DFT results

tetragonal Y2AsPO8 (I-4m2, tetragonal) by rSCAN (remark: doubtful: it includes the strain energy of another functional's geometry) -> ΔE_mix vs. I41/amd YAsO4 and I41/amd YPO4 5.748 meV atom⁻¹